First-principles data

Crystal  System  Functional  Remark  C_Q (e²qQ/h) of ¹⁷O [MHz]
amorphous form of InGaZnO4  O atom (bonded to 1 In, 2 Ga and 1 Zn; 2.77 Å from the defect) at an O vacancy holding one H (charge -1; as H on metal; the missing O was bonded to 1 In, 1 Ga and 1 Zn; nearest metals Zn at 2.0 Å, In at 2.1 Å, Ga at 2.2 Å, Ga at 2.6 Å and Ga at 2.9 Å)  LAK on r2SCAN geometries  such values missed their lab check; a learned potential made the glass; it may ionize in a larger cell; metals trap two of the electrons, and in HSE06 such forms are almost never as stable as charge +1  -2.90